Computed values

With ωB97M-V//ωB97X-D3(BJ), we obtain for the gas-phase protolysis MoOF4 + HN(CH3)2 → MoO(N(CH3)2)F3 + HF (remark: this method missed its lab check on transition metals' reaction enthalpies) a H(products) − H(reactants) at 298 K of 8.5 kJ/mol, a reaction Gibbs energy ΔrG at 100 °C and 1 bar of 13.1 kJ/mol, a reaction Gibbs energy ΔrG at 200 °C and 1 bar of 14.8 kJ/mol, a reaction Gibbs energy ΔrG at 300 °C and 1 bar of 16.5 kJ/mol and a reaction Gibbs energy ΔrG at 400 °C and 1 bar of 18.1 kJ/mol.
With a collision-limit estimate on ωB97M(2)//PBE0-D3(BJ), we obtain for the gas-phase reaction SbH → Sb + H (remark: not checked against measurements) a log10 of an upper bound on the high-pressure rate constant in s⁻¹ at 200 °C of -11.8, a log10 of an upper bound on the high-pressure rate constant in s⁻¹ at 300 °C of -7.2 and a log10 of an upper bound on the high-pressure rate constant in s⁻¹ at 400 °C of -3.9.
Calculations on CHNC adsorbed on the (010) surface of ScSi with mixed Sc/Si termination (lattice parameters c < a < b) with rev-vdW-DF2 (remark: this method missed its lab check; the program warned about an electronic state) yield an E_f [CH4(g)/NH3(g)/H2(g) reference] of 3.60 eV.
With ωB97M-V//ωB97X-D3(BJ), we obtain for the gas-phase ion-pair formation e⁻ + Ni(C2Me2)(CO)2 → Ni(C2Me2)(CO)⁻ + CO⁺ + e⁻ (C2Me2: 2-butyne) (remark: not checked against measurements; the double hybrid and the other functionals disagree) a thermochemical onset at 0 K of 15.31 eV.
Calculations on the reaction Mo((CH3)3CN)2(N(CH3)2)2(g) + 2 SiH3N(CH3)2(g) → MoSi2(s) + 2 CH3C(CH2)CH3(g) + 4 CH3NCH2(g) + 6 H2(g) + N2(g) with rev-vdW-DF2 (remark: this method missed its lab check, putting depositions too far uphill) yield a ΔE_rxn (electronic) of 5.13 eV, a free energy of reaction, ΔGr, at 200 °C and a partial pressure of 1 bar for each gas of -2.56 eV, a free energy of reaction, ΔGr, at 300 °C and a partial pressure of 1 bar for each gas of -3.90 eV and a free energy of reaction, ΔGr, at 400 °C and a partial pressure of 1 bar for each gas of -5.26 eV.
With ωB97M-V//ωB97X-D3(BJ), we obtain for gaseous NiHI (name: hydridoiodonickel) (remark: not checked against measurements; probably a little low, as the bonds to iodine come out too short) a vertical electron affinity EA_v of 2.49 eV and a vertical detachment energy (VDE) of the anion of 2.83 eV.
Calculations on atomic Br adsorbed on TiN(111), with a full layer of NH in the places of the next N (coverage 1.08 per nm²) with r2SCAN+rVV10 (remark: an idealized termination) yield a net Bader charge of the adsorbate of -0.72 e, a ΔΦ of 2.48 eV and a modulus of the adsorbate's Hirshfeld-projected spin magnetic moment of 0.00 μ_B.
With r2SCAN+rVV10, we obtain for the reaction C6H5S* + H2 → PhSH + H* at a full inhibitor layer of benzenethiol (bound by PhSH + OH* → C6H5S* + H2O; 2.7 per nm²) on a-Al2O3 slab with 7.2 surface OH per nm² (1.11 nm² cell) (remark: one patch of a glass that a learned potential made; the reference surface relaxed to a lower form; the slab has a lower form) a qB(reacting Al, TS) from Bader charge analysis of 2.56 e and a qB(reacting S, TS) from Bader charge analysis of -0.33 e.
Calculations on Sr-doped, O-deficient tetragonal ZrO2 (P42/nmc) with Sr on 6.25% of cation sites and compensating vacancies on 3.12% of O sites (clamped to the polar phase's (111) plane at +2% biaxial strain, in its own lowest orientation, one quasi-random Zr30Sr2O62 cell) with r2SCAN+rVV10 (remark: the tetragonal cell is distorted, and is tetragonal only on average) yield a Q_Bader(Sr), mean of 1.60 e, a Q_Bader(Zr), mean of 2.69 e and a Q_Bader(O), mean of -1.35 e.
With PBEsol with spin–orbit coupling + Landauer transport, we obtain for the Σ3 (22-1)/(001)[1-10] asymmetric tilt grain boundary in fcc Ir (remark: the same calculation in r2SCAN missed its lab check) a specific resistance of 0.527 fΩ m², a mean probability of electron backscattering into the (22-1) grain for incidence from that grain of 49.3 %, a mean probability of electron backscattering into the (001) grain for incidence from that grain of 50.7 % and a Landauer conductance divided by cross-sectional area of 0.9496 ×10¹⁵ S/m².
Calculations on a recoiling Si atom in SiC (P63mc) (4H polytype, on one of the polytype's inequivalent sites, bonded to 4 C, 192-atom cell at 0 K, kicked along [0.71 0.07 -0.78 1], 22° from pointing at a bonded neighbour, on a line that passes 0.7 Å from the C atom 1.8 Å ahead, one trajectory after a recoil of 67.5 eV) with RPBE on r2SCAN geometries (remark: not checked against measurements) yield a trajectory maximum of E_pot − E_pot(perfect crystal) of 49.64 eV.
With ωB97X-D3(BJ), we obtain for gaseous SnF (name: tin monofluoride) a Sn-F internuclear distance of 1.950 Å.
Calculations on acac adsorbed on Rh(211) (acac: acetylacetonate) with rev-vdW-DF2 (remark: this method missed its lab check) yield an E_f [CH4(g)/H2O(g)/H2(g) reference] of 3.60 eV.
With rev-vdW-DF2, we obtain for Ti7O13 (P-1) (remark: not checked against measurements; has imaginary modes; open d shells are described poorly without a U) an enthalpy of formation at 298 K from solid Ti and O2 gas at 1 bar (harmonic approximation) of -3.176 eV/atom.
Calculations on Ni(PF3)4 on the Si-terminated (111) surface of NiSi2 with RPBE//rev-vdW-DF2 (remark: the same calculation in rev-vdW-DF2 missed its lab check) yield an adsorption energy E_ads (negative = bound) of 0.24 eV and a formation energy taking Ni(s), HF(g), PH3(g) and H2(g) as the reference states of -5.27 eV.
Calculations on the gas-phase reaction Bi(OiPr)3 + NH3 → Bi(NH2)(OiPr)2 + iPrOH with r2SCAN-D4//PBE0-D3(BJ) (remark: not checked against measurements) yield a molar enthalpy of reaction, Δ_rH_m, at 298 K of 39.0 kJ/mol.